Computed values

| Crystal | Space group | Method | ΔH_f [eV/atom] |
|---|---|---|---|
| hexagonal Ba5O10Ru2 | P6_3/mmc | r2SCAN | -2.35 |
| orthorhombic BaInPd2 | Pmmn | LDA | -0.63 |
| Sr2LuNbO6 | P21/c | r2SCAN | -3.40 |
| tetragonal As4Ga2MgSi | I-42m | r²SCAN+rVV10 | -0.41 |